Calculated properties

formation of 2 O* from surface-bound O$_{2}$ on the (0001) facet of Ru with CO already adsorbed at an areal density of 9.8 nm⁻², in-plane cell area 1.02 nm² / optB88-vdW//rev-vdW-DF2 (remark: the same calculation in rev-vdW-DF2 missed its lab check on clean surfaces' barriers; any barrier to entering the layer is left out) / apparent activation barrier, referenced to the gas-phase reactant -1.84 eV
tetragonal (P42/nmc) HfO2 with La on 6.25% of the cation sites and compensating vacancies on 1.56% of the O sites, clamped to the polar phase's (111) plane at +1% biaxial strain, in its own lowest orientation, one quasi-random Hf30La2O63 cell / DFT-LDA (remark: the same calculation in r2SCAN+rVV10 missed its lab check; the tetragonal cell is distorted, and is tetragonal only on average) / ΔE vs. polar Pca21 film 16.9 meV per formula unit
thermal ALD of CoSi on Co/Si-terminated CoSi(100) from CoCp2, then SiH3CH3, doses: 10 Pa for 2 s then 100 Pa for 10 s, with 5 s purges / a mean-field microkinetic model on RPBE//rev-vdW-DF2 (worse than guessing on published processes) (remark: this model missed its lab check; growth from the precursor alone may be false; the model has no sink for the precursor's carbon, so any that stays limits growth; no growth of CoSi, with solid C favoured; that may be false, as this functional puts deposition too far uphill) / net number of Co atoms deposited per unit area per cycle at 400 °C 0.013 atoms/nm² / net number of Si atoms deposited per unit area per cycle at 400 °C 0.027 atoms/nm²
solution-phase equilibrium [Zr(H$_{2}$PO$_{4}$)(OH)(H$_{2}$O)$_{6}$]²⁺ ⇌ [Zr(HPO$_{4}$)(OH)(H$_{2}$O)$_{4}$]⁺ + H⁺ + 2 H$_{2}$O (solvent: water), ligand, in any protonation state: phosphate / ωB97M-V/SMD//B3LYP-D4 with no outer waters and a literature proton hydration energy (remark: this method missed its lab check; the method's mean absolute error on like measurements is 4.1 log units) / −log₁₀ K$_{a}$ (T = 25 °C) -6.6 / standard reaction free energy ΔG° at 25 °C -37.4 kJ/mol
clean Ag(111), ordered monolayer of the amine C12H27N (R-NH2 → RNH2*, R = dodecyl), 3.97 molecules/nm², 2 per cell / BEEF-vdW on rev-vdW-DF2 geometries (remark: this kind of calculation missed its lab check; such changes were mostly too negative) / work function difference (coated minus uncoated) -2.06 eV
(110)-oriented α-PdCl$_{2}$, reaction Pd* + Cl* + Hhfac(g) → Pd(hfac)* + HCl(g) at a top Pd atom (originally bonded to 4 Cl), surface area of 1.55 nm² per cell / r2SCAN+rVV10 (remark: not checked against measurements) / reaction energy of the ligand's uptake 1.16 eV
Ga1 P1, Ti$_\text{Ga}$, charge 0, spin 1/2, about D2 symmetry, nucleus: P with 4 Ga at 2.35 to 2.36 Å, 5.97 Å from the atom with the most spin, mean of 4 alike / PBEsol on HSE06 geometries (remark: another electronic state than HSE06's; the isotropic part lacks core polarization; in a test radical the isotropic part was over 25% off the all-electron value) / ³¹P isotropic hyperfine interaction a$_{iso}$ 6.44 MHz / ³¹P anisotropic hyperfine coupling constant b (A∥ = a + 2b) 0.62 MHz
alpha-Ga$_{2}$O$_{3}$ (R$\bar{3}$c, #167), As$_\text{O}$ / HSE / displacement of As from the lattice site in charge state +7 2.07 Å
Pt(CH$_{2}$CHCH$_{2}$)$_{2}$* ⟶ Pt(CH$_{2}$CHCH$_{2}$)(CH$_{2}$CHCH)* + H* on a 17.7 nm⁻² Pt-precovered, Si-terminated PtSi(011) surface (b < a < c), in-plane cell area 1.58 nm² / harmonic transition-state theory on optB88-vdW//rev-vdW-DF2 (remark: the same calculation in rev-vdW-DF2 missed its lab check on clean surfaces' barriers; DFT didn't follow the whole path; may be too fast, as any rise to the separated fragments isn't counted) / common logarithm of the reaction probability per molecule striking the surface from the gas at 300 °C 0.0
Cp–SiCl$_{3}$ bond breaking, cyclo[CH(SiCl$_{3}$)CHCHCHCH]* → (Cp)* + SiCl$_{3}$*, on Si/Ti-terminated C54 TiSi$_{2}$ (131) (lattice parameters a < b < c) / RPBE//rev-vdW-DF2 (remark: not checked against measurements) / reaction energy with each species adsorbed separately -2.03 eV
second transition state in the aqueous cleavage of the Ge-Ge bond of Ge(OGeH3)2(GeH3)-GeH3 (a cluster model of germanium under its native oxide) by OH⁻, 3 further explicit waters, etchant at 1 mol/L, associative path; at this point: Ge-Ge breaks / B3LYP-D4/C-PCM / Ge–Ge distance to the leaving group 3.256 Å / imaginary frequency magnitude 63 cm⁻¹
gas-phase dissociative ionization e⁻ + PtCp(OH) → PtCp + OH⁺ + 2 e⁻ / CCSD(T)//ωB97X-D3(BJ) (remark: not checked against measurements) / thermodynamic threshold energy at 0 K 16.89 eV
the reaction C2H2* → 2 CH* on Al-terminated NiAl(100) / rev-vdW-DF2 (remark: not checked against measurements) / reaction energy with each species adsorbed separately -0.11 eV
SiH4 adsorbed on Si-terminated NbSi2(10-12) precovered with 7.8 CH3 per nm², 1.53 nm² cell / rev-vdW-DF2 (remark: this method missed its lab check on clean surfaces; the surface itself rearranges; the layer rearranges into a higher form than its reference, and a lower one may exist; may include a further rebuilding of the surface) / surface binding energy of the adsorbate, E$_{b}$ (negative if bound) -0.27 eV
bare TiN(100), band of the Ti-O stretch of O bonded to Mo and Ti (the lower in wavenumber of 2 such; one mode per cell) at the reacting site after the step MoO2Cl2 → MoO2Cl* + Cl*, in-plane cell area of 1.2 nm² / r2SCAN+rVV10 (remark: the product may have lower forms) / average bond length for the stretching mode 1.993 Å / k$_{∥}$ (Cartesian, interatomic, along the bond) 6.6 eV/Å²
amorphous In-Ga-Zn oxide (In:Ga:Zn = 2:2:1), O atom (neighbours Ga at 1.86 Å (which has 4 O), Ga at 1.88 Å (4 O), In at 2.18 Å (5 O)), defect-free, quenched sample 6, 1 eV broadening, energy scale calibrated to ZnO's measured peak / r2SCAN with a full core hole (remark: such values missed their lab check; a learned potential made the glass) / oxygen K-edge photoabsorption onset (defined by σ reaching 0.25 Mb) 532.48 eV / absorption-weighted mean photon energy ⟨E⟩ at the O K edge from 528 to 548 eV 538.76 eV / photon energy of the 1st of 3 absorption maxima at the oxygen K edge 535.1 eV / O K-edge absorption peak energy (2nd of 3 peaks) 537.9 eV / photon energy at the 3rd of 3 O K-edge absorption maxima 546.5 eV
the Σ3 (111)[1-10] symmetric tilt grain boundary in fcc Au, pulled along its normal at 0 K with the lateral lattice held, 12-site bicrystal 2.9 Å across at its narrowest with boundaries 14 Å apart, 450 eV cutoff / r²SCAN (remark: not checked against measurements; a rearranged structure's, as it gave way in part first, so it may depend much on the loading steps; usually a few % past an instability) / peak normal stress σ$_{max}$ in an ab initio tensile test 11.7 GPa
a-InGaO (In:Ga = 1:5), O atom (neighbours Ga at 1.85 Å (which has 5 O), Ga at 1.88 Å (5 O), Ga at 1.94 Å (4 O); 2.62 Å from the defect) at an O vacancy (charge 0; the missing O was bonded to 3 Ga; nearest metals Ga at 1.5 Å, Ga at 1.6 Å, Ga at 2.1 Å, Ga at 3.3 Å and Ga at 3.4 Å) / r²SCAN (remark: such values missed their lab check; a learned potential made the glass) / ¹⁷O quadrupolar coupling constant C_Q 5.96 MHz / η (EFG) 0.42
c-BN, N$_\text{B}$, spin magnetic moments of 1 and 0 μB in charge states -1 and -2, respectively, metastable in charge state -1 / DD-r2SCAN (remark: such barriers missed their lab check, and real ones can be far lower) / classical electron-capture energy barrier from the crossing of the configuration-coordinate curves, initial charge -1 0.08 eV / Marcus barrier for electron capture in charge state -1 0.14 eV
Ti-substituted Pca2₁ Hf$_{0.5}$Zr$_{0.5}$O$_{2}$, 12.5% of cation sites, polar-phase (111) in-plane lattice, ε$_{∥}$ = -2%, this phase in its lowest-energy epitaxial orientation, single quasirandom Hf$_{14}$Zr$_{14}$Ti$_{4}$O$_{64}$ supercell / r2SCAN+rVV10 (remark: not checked against measurements) / shortest edge length of the pseudo-cubic unit cell 4.972 Å / b$_{pc}$ (a$_{pc}$ ≤ b$_{pc}$ ≤ c$_{pc}$) 4.992 Å / maximum pseudocubic lattice parameter 5.183 Å
initially bare Nb(110), after adsorbing 13.0 H per nm², removal of one surface atom as Nb(g), 0.92 nm² cell / r2SCAN+rVV10 (remark: not checked against measurements; an upper bound) / E$_{rem}$, lowest value among the sites found, any ligands sourced from the surface 8.50 eV
Si$_{0.75}$Ge$_{0.25}$(001)(2×1) with chemisorbed H on all spectator sites, gain peak (mostly the symmetric Si-H stretch of SiH3 bonded to Si) in the infrared difference spectrum (after less before, reacting groups only, field normal to the surface, 20 cm-1 line width) of the step Si2H6(g) → SiH3* + SiH3* (at the two atoms of one dimer (bare Si and bare Si)), in-plane cell area of 2.4 nm² / r2SCAN+rVV10 (remark: the product may have lower forms) / harmonic frequency 2197 cm⁻¹
bixbyite In$_{2}$O$_{3}$ (Ia$\bar{3}$, #206), (N$_\text{O}$ + Zn$_\text{In}$) complex, charge +4, C1 symmetry, further mode above the host's phonon bands: the highest of 3 calculated, largest on an O with 4 In as neighbours / r²SCAN (remark: the defect has a further local mode, which wasn't calculated) / harmonic vibrational frequency 665 cm⁻¹
clean MgO(100) surface, ordered monolayer of the carboxylic acid C13H26O2 (R-COOH → RCOO* + H*, R = dodecyl, H* on a surface anion), 3.25 molecules/nm², 2 per cell / rev-vdW-DF2 / number of gauche defects in the tails 0 per cell / average number of bonds formed with the substrate 2 per molecule / average O(molecule)–Mg(surface) bond distance 2.08 Å
SiGe (F-43m) with Zn on 6.25% of the Si sites (1.5×10²¹ cm⁻³), ordered alloy, periodic array of neutral dopants, at the undoped r2SCAN lattice, no spin-orbit coupling / HSE06 on r2SCAN geometries (remark: not checked against measurements) / CBM-referenced L-valley energy of the dopant-free host 0.426 eV / doping-induced change in the conduction valley offset E$_{L}$ − E$_{c}$ 0.049 eV
interstitial-type H defect near the boundary of non-crystalline HfO$_{2}$ on non-crystalline Al$_{2}$O$_{3}$, on the a-Al$_{2}$O$_{3}$ side, 1.1 Å from interface 1, bonds: 1 O at charge +1, 1 Al and 1 Hf at charge -1 / HSE (remark: one site in one model; a metastable level; this method missed its lab check) / Fermi level above the amorphous HfO$_{2}$ VBM at which charge states 0 and -1 have equal formation energy 2.03 eV / (0/-1) charge transition level below the CBM of amorphous HfO$_{2}$ 3.53 eV / Fermi level above the amorphous Al$_{2}$O$_{3}$ VBM at which charge states 0 and -1 have equal formation energy 2.14 eV / (0/-1) charge transition level below the CBM of amorphous Al$_{2}$O$_{3}$ 3.30 eV
an extra Co atom in amorphous sp²-bonded BN, charge -1, Fermi level at mid-gap, mean over cells' lowest sites / r2SCAN+rVV10 on r2SCAN geometries (remark: not checked against measurements; the glass is a bond-switching model; the guest binds to a flaw of the glass in some cells; the glass settled further in some cells) / solution energy referenced to bulk Co 0.80 eV / solution energy relative to a free Co atom -4.10 eV
bare Al(111), surface Al atom (bonded to 9 Al, and to N of the adsorbate; 0.1 Å above the adsorbate-free surface's top heavy atom; one of 2 alike) beside reacted NO (split into N (on Al) and O (on Al)), coverage 0.91 per nm² / RPBE ΔSCF on r2SCAN+rVV10 geometries (remark: its lab check passed, but had no case like this; other products may be lower) / Al 2p3/2 BE (vs. E$_{F}$, one-point calibration to experiment) 72.70 eV / E$_{B}$(Al 2p3/2) − E$_{B}$(substrate Al 2p3/2) 0.05 eV
cubic N1 Zr1 (Fm$\bar{3}$m, #225), strained along the (111) plane normal, no lateral cell relaxation / r²SCAN / small-strain longitudinal modulus 431 GPa
clean AlN(0001)-2×2 with Al adatoms, reaction SiH2Cl2(g) → SiH2Cl* + Cl* (dissociative adsorption; SiH2Cl goes to the Al rest atom and Cl to the Al adatom) at an adatom and the nearest rest atom (bare Al and bare Al), 1.00 nm² cell / HSE06-D3(BJ)//r2SCAN+rVV10 (remark: its k-points omit Γ, so the gap may be too wide) / theoretical energy gap of the unreacted thin slab including surface states 1.88 eV / highest occupied orbital energy E$_{HOMO}$ of the unreacted slab (vacuum level at zero) -4.66 eV / energy of the slab's lowest unoccupied state relative to the vacuum level before reaction -2.78 eV
a-InZnO (In:Zn = 5:1), Zn atom (bonded to 4 O; 3.87 Å from the defect) at interstitial H (charge -1; as H on metal; nearest metals In at 1.9 Å, In at 2.0 Å, In at 2.8 Å, Zn at 3.0 Å and In at 3.2 Å) / r²SCAN (remark: such values missed their lab check; a learned potential made the glass; usually not the lowest form at this charge; includes a lasting rearrangement of the glass) / QCC C_Q for Zn-67 -25.3 MHz / η (EFG) 0.89
Ge(111) with a single fluorine atom chemisorbed on each first-layer germanium atom, etch step (*Ge)2GeF2 + H(g) → (*Ge)GeHF2 + *Ge• (H• breaking the Ge-Ge back bond; once the site has reacted with 1 F2), simulation cell of 1.25 nm² / r2SCAN+rVV10 (remark: an adsorbed atom starts beneath the surface) / Δμ$_{z}$ per cell (surface with adsorbed products − initial surface, z pointing out of the surface) 0.09 e Å